DFT results

compound & space group & system & theory & remark & result \\
\hline
Zr3Au & P4/mmm & on the lattice of Nb3Au & LDA & - & density of states within about 0.2 eV of the Fermi energy 1.005 states/eV per atom; average electron speed at the Fermi level 3.772 10⁵ m/s \\
Mn$_2$TiO$_6$ & P$\bar{3}$1m, trigonal & - & DD-RSH-CAM & not the ground state & calculated E$_g$ 2.9 eV \\
ZnCd$_3$RbPAs$_2$ & Pmm2, orthorhombic & - & PBEsol & - & E$_{form}$ -0.2 eV/atom \\
SnAg$_2$MgSe$_3$Te & Cm, monoclinic & - & PET-OMat-S (machine-learned potential) & without LO-TO splitting & maximum zone-center phonon frequency (no LO-TO splitting) 260 cm⁻¹ \\
SnAu$_2$Sb & R3m, rhombohedral & - & r²SCAN & - & E$_{form}$ 0.0 eV/atom \\
NiIrMnNb & Pmmm, orthorhombic & - & PBEsol & without LO-TO splitting & maximum zone-center phonon frequency (no LO-TO splitting) 259 cm⁻¹ \\
GaNiLa$_2$ & R3m, rhombohedral & - & PBEsol & - & E$_{form}$ -0.4 eV/atom \\
ordered SrS$_{0.5}$Se$_{0.5}$ & P4/mmm, tetragonal & - & PET-OMat-S+D3(BJ) (machine-learned potential) & - & orientation-averaged phonon thermal conductivity at 300 K 8.989 W/(m·K); κ$_L$ perpendicular to c at 300 K 9.303 W/(m·K); κ$_{ph}$ ∥ c at 300 K 8.360 W/(m·K); mean phonon thermal conductivity κ$_{ph}$ at 300 K, excluding phonon-isotope scattering 9.191 W/(m·K) \\